When an added F atom (bonded to 1 C at 1.42 Å; 0.5 Å into the amorphous SiO2 from the interface at the C face (000-1) of 4H-SiC) at a C dangling bond (backed by three Si) with added F (charge 0; 0.2 Å into the 4H-SiC from the interface at the C face (000-1) of 4H-SiC) in a stack of SiO2/4H-SiC (polar faces) is calculated with r2SCAN ΔSCF on HSE06 geometries (remark: atoms' shifts narrowly missed their lab check; one small model of the interface), the core-level F 1s binding energy (from the valence band maximum of 4H-SiC, calibrated to one measured line) is 684.67 eV.
We ran HISS on interstitial oxygen in amorphous InGaZnO4 quenched at 270 K/ps (mean over sites) (remark: a learned potential made the glass; not checked against measurements; it may sooner change its charge at some sites; a lower hop is often missed) and found that its lowest single-hop barrier (charge -2, the spare oxide ion moves on) is 0.87 eV.
When Zn2SnO4 (P4122) containing 7.7×10²⁰ cm⁻³ substitutional Hf on Zn sites (3.12% site fraction) (periodic array of neutral dopants, site beside 6 O, at the undoped r2SCAN lattice, no spin-orbit coupling) is calculated with TASK on r2SCAN geometries (remark: not checked against measurements), the Fermi level above the conduction band edge is 1.276 eV.
When a Zn atom (bonded to 4 O; 2.53 Å from the defect) at an O vacancy (charge +2; the missing O was bonded to 2 In and 2 Zn; nearest metals In at 2.4 Å, In at 2.4 Å, Zn at 2.5 Å, Zn at 2.5 Å and Zn at 2.8 Å) in a-In-Zn-O (cation ratio In:Zn = 1:2) is calculated with LAK on r2SCAN geometries (remark: such values missed their lab check; a learned potential made the glass; includes a lasting rearrangement of the glass), the quadrupole coupling C_Q of ⁶⁷Zn is -13.8 MHz.
We ran RPBE on r2SCAN+rVV10 geometries on a zero-bias MIM junction of FE ZrO2(111) (Pca2_1) with Ru(0001) on both sides (6 cation planes thick, hcp Ru strained to fit the film, abrupt single-domain model, polarization counted from cubic fluorite, polarized from bottom to top, with one O vacancy just under cation plane 6 from the bottom (by its place in the cubic fluorite), on a site that is fourfold in the bulk, one per 46 Å², neutral cell) (remark: not checked against measurements; includes a slide or shear of the stack; includes the electrode's rearranging) and found that its vacancy formation energy (relative to O2 at 0 K, uncorrected) is 4.46 eV.
When the removal of one surface atom as Cu(g) on initially clean Cu(100) after adsorption of 7.9 F atoms per nm² (1.01 nm² cell) is calculated with rev-vdW-DF2//r2SCAN+rVV10 (remark: not checked against measurements; an upper bound), the removal energy (at the easiest site found, with any ligands taken from the surface) is 3.71 eV.
We ran DFT (PBEsol) on the band of the free O-H stretch of hydrogen-bonded OH2 bonded to Mg (one mode per cell) at the reacting site before the step Mg-O-H* + HfCl4 → Mg-O-HfCl3* + HCl (earlier: MgCp2 binds at O-H and loses Cp as CpH, then H2O replaces the grafted group's Cp with OH, releasing CpH) on hydroxylated α-cristobalite SiO2(101) (single silanols, 4.9 OH/nm²) (1.6 nm² cell) (remark: not checked against measurements; other bonds also changed, which the equation doesn't show; rough, from few k-points) and found that its infrared intensity (per cell, summed over both in-plane directions) is 71 km/mol.
We ran r2SCAN ΔSCF on HSE06 geometries on a Ga atom (bonded to 3 N at 1.97 to 2.07 Å and 1 Ga at 2.76 Å; 1.8 Å from the defect's centre; 4.1 Å into the GaN from the interface at the N face (000-1) of GaN) at an N vacancy (charge -1; 3.3 Å into the GaN from the interface at the N face (000-1) of GaN) in a stack of Si3N4 on the polar faces of GaN (remark: atoms' shifts narrowly missed their lab check; one small model of the interface) and found that its core-level Ga 2p binding-energy shift (relative to the same atom without the defect) is -0.73 eV.
When the solution-phase reaction HBr + Al(OH)2(AsH2)(H2O) → AsH3 + AlBr(OH)2(H2O) (solvent: water) (undissociated molecules at 1 mol/L in pure water, no explicit solvent) is calculated with ωB97M-V/SMD//B3LYP-D4 (remark: checked against only a few measurements), the Gibbs energy of reaction at 25 °C is -122.7 kJ/mol and the electronic energy of reaction is -122.7 kJ/mol.
We ran r2SCAN+rVV10 on zinc blende ZnO co-doped with 4.17% Li and 4.17% Sc on the cation sites (stress-free, one quasi-random Zn44Li2Sc2O48 cell) and found that its mean Bader charge of Zn is 1.28 e, its mean Bader charge of Sc is 2.01 e, its mean Bader charge of Li is 0.89 e and its mean Bader charge of O is -1.29 e.
When a short-circuited TiN(111)/AlN(0001)/TiN(111) capacitor with a wurtzite film and Ti-terminated electrodes (8 cation planes thick, rock-salt TiN strained to fit the film, abrupt single-domain model, with 1/3 N removed for each outermost cation at its top interface, polarized away from the top interface, planes counted from the interface that the polarization points away from) is calculated with r2SCAN+rVV10 (remark: not checked against measurements), the density of states at the Fermi level in cation plane 7 is 0.0018 per eV per cation and the density of states at the Fermi level in cation plane 8 is 0.0048 per eV per cation.
We ran r2SCAN meta-GGA on an O atom (bonded to 1 In and 3 Zn; 3.87 Å from the defect) at interstitial H (charge +1; as a hydroxyl; nearest metals Zn at 2.3 Å, Zn at 2.3 Å, Zn at 2.6 Å, Zn at 2.9 Å and In at 3.0 Å) in a-In-Zn-O (cation ratio In:Zn = 1:1) (remark: such values missed their lab check; a learned potential made the glass) and found that its quadrupole coupling C_Q of ¹⁷O is -2.57 MHz and its field-gradient asymmetry η is 0.62.
When the point defect Cu_Hf in monoclinic HfO2 [P21/c, no. 14] (charge -2, 1 unpaired electron, Cu relaxed off the site) is calculated with DFT (PBEsol), the distance from Cu to O (the nearest O among the neighbors of Cu and of its starting site) is 1.89 Å, the stretching force constant between Cu and O (the nearest O among the neighbors of Cu and of its starting site) is 7.9 eV/Å², the distance from Cu to O (the 2nd nearest O among the neighbors of Cu and of its starting site) is 1.92 Å, the stretching force constant between Cu and O (the 2nd nearest O among the neighbors of Cu and of its starting site) is 6.5 eV/Å², the distance from Cu to O (the 3rd nearest O among the neighbors of Cu and of its starting site) is 1.94 Å and the stretching force constant between Cu and O (the 3rd nearest O among the neighbors of Cu and of its starting site) is 5.8 eV/Å².
We ran r2SCAN+rVV10 on rescaled rev-vdW-DF2 geometries on an interstitial phosphorus impurity just beneath the (10-10) face of ruthenium (1.4 P atoms/nm², most stable site 2.15 to 4.3 Å deep) (remark: the same calculation in rev-vdW-DF2 missed its lab check on pure metals; metastable, as a structure with a displaced host atom lies over 1 eV lower) and found that its absorption energy (P taken from gaseous PH3 minus 3/2 H2, negative if exothermic) is 3.05 eV and its energy relative to P on the surface is 5.76 eV.
We ran r2SCAN+rVV10 on near-interface oxygen vacancy in a-La2O3/a-SiO2 (2.4 Å into the amorphous La2O3 from interface 1, total charge 0, reaction: the O vacancy + H2 → 2 H on its cations) (remark: one path at one site in one model; a lower spin state wasn't relaxed; not checked against measurements) and found that its energy of the final state relative to the neutral site alone and H2 in the gas is -1.55 eV.
When the point defect Sb_Cd in cubic CdTe is calculated with DD-RSH-CAM (remark: a lower state may be missing), the zero phonon line (hole capture at charge 0) is 1.53 eV, the relaxation energy (hole capture at charge 0) is 0.60 eV, the mean phonon energy (hole capture at charge 0) is 9 meV, the lower bound on the Huang Rhys factor (hole capture at charge 0) is 68.6, the classical barrier to nonradiative capture (hole capture at charge 0) is 0.37 eV and the emission peak if radiative (hole capture at charge 0) is 0.94 eV.
We ran r2SCAN with a full core hole on an O atom (neighbours Zn at 1.90 Å (which has 4 O), In at 2.10 Å (5 O), In at 2.15 Å (6 O)) in amorphous In-Zn oxide (In:Zn = 2:1) (defect-free, quenched sample 2, 1 eV broadening, energy scale calibrated to ZnO's measured peak) (remark: such values missed their lab check; a learned potential made the glass) and found that its onset of the O K-edge absorption (where the cross-section reaches 0.25 Mb) is 531.39 eV, its centroid of the O K-edge absorption (over 528 to 548 eV) is 537.97 eV, its peak energy of the O K-edge absorption (1st of 2 peaks) is 533.9 eV and its peak energy of the O K-edge absorption (2nd of 2 peaks) is 537.7 eV.
When the N_Si–Al_Si pair in Si-I (net spin 0 μB at charge 0 and 1 μB at charge -1) is calculated with DD-r2SCAN (remark: such values missed their lab check), the relaxation energy (charge 0, from the geometry of charge -1) is 0.68 eV, the Huang Rhys factor (charge 0, from the geometry of charge -1) is 16, the effective phonon energy (charge 0, along the 0/-1 configuration coordinate) is 42 meV, the relaxation energy (charge -1, from the geometry of charge 0) is 0.23 eV, the Huang Rhys factor (charge -1, from the geometry of charge 0) is 11 and the effective phonon energy (charge -1, along the 0/-1 configuration coordinate) is 20 meV.
We ran r2SCAN meta-GGA on migration of the Mg interstitial in HfC [Fm-3m, no. 225] and found that its Bader charge of Mg (at the transition state) is 1.53 e, its magnetic moment of Mg (at the transition state) is 0 μB, its relaxation volume (at the transition state) is 20.3 Å³, its shortest Mg-C distance (at the transition state) is 1.91 Å and its shortest Mg-Hf distance (at the transition state) is 2.19 Å.
We ran rev-vdW-DF2 on cyclo[CCHCHCHCHCH] adsorbed on Si-terminated Mo3Si(110) precovered with 17.7 Si per nm² (1.35 nm² cell) (remark: the surface itself rearranges; the search may have missed a lower arrangement of the layer) and found that its net Bader charge on the adsorbate is -0.66 e, its work function change on adsorption is -0.45 eV and its highest harmonic wavenumber of the adsorbate is 3099 cm-1.
When the point defect N_O in α-Al2O3 [R-3c, no. 167] (net spin 0 μB at charge +3 and 1 μB at charge +2) is calculated with r2SCAN + one-dimensional multiphonon theory with HSE06 coupling (remark: it has rearranged away from the named sites; one charge would lose its carrier to a band; from an extrapolated curve; other routes probably dominate; such values missed their lab check badly, and real capture can be far faster), the direct multiphonon capture cross-section at 300 K (electron capture at charge +3) is 2.5e-15 cm².
When an O atom (bonded to 4 In; 3.30 Å from the defect) at interstitial H (charge -1; as H on metal; nearest metals In at 1.9 Å, In at 2.0 Å, In at 2.8 Å, In at 3.3 Å and In at 3.6 Å) in a-In2O3 is calculated with r2SCAN meta-GGA (remark: such values missed their lab check; a learned potential made the glass; usually not the lowest form at this charge), the quadrupole coupling C_Q of ¹⁷O is 2.48 MHz and the field-gradient asymmetry η is 0.54.
When the elementary step CH2CHCHCH* + O* → CH2CHCCH* + OH* on Rh(100) is calculated with RPBE//rev-vdW-DF2 (remark: not checked against measurements), the reaction energy (each species adsorbed separately) is -0.38 eV.
When an O atom (bonded to 3 Zn; to 4 Zn without the defect; 1.54 Å from the defect) at interstitial H (charge +1; as a hydroxyl; nearest metals Zn at 2.2 Å, Zn at 2.4 Å, Zn at 2.5 Å, Zn at 2.6 Å and Zn at 3.0 Å) in a-In-Zn-O (cation ratio In:Zn = 1:5) is calculated with r2SCAN meta-GGA (remark: not checked against measurements; a learned potential made the glass; includes a lasting rearrangement of the glass; without the cell's charged background, about 0.2 eV higher per unit of positive charge; with the core hole its sign may differ), the initial-state O 1s binding-energy shift (relative to its element's mean in the defect-free film) is -0.22 eV and the initial-state O 1s binding-energy shift (relative to the same atom without the defect) is -0.26 eV.